PBE predicts that monoclinic hafnium zirconium titanium hydride HfZr2Ti3H6 in Pm, #6 has a calculated energy gap of 0.00 eV. LDA predicts that a (11-20) slab of rhombohedral AgHF2 in R-3m, #166 (7.4 Å thin film) has a calculated energy gap of 1.55 eV.